HfRuVN3 [No. 107] | DFT-PBEsol | magnetization M: 0.08 μB per atom